## Pb3 S2 Se1 (I4/mmm), (001) biaxial strain, ε = -0.5%
DFT (PBEsol) results
elastic strain energy: 0.709 meV atom⁻¹
mean biaxial stress (tension positive): -0.805 GPa

## Ba2 Hf1 O6 Pb1 (P4/mmm)
HSE06@PBE results
calculated E_g (direct): 2.256 eV

## Ge2Si (C2/m), at 4 GPa
HSE06@PBE results
calculated VBM–CBM gap: 1.0 eV

## spinel AgIn5S8, (001) biaxial strain, ε = +1%
DFT (PBEsol) results
remark: doubtful
D(E) averaged from about 0.4 eV below to about 0.4 eV above E_F: 0.036 states/eV per atom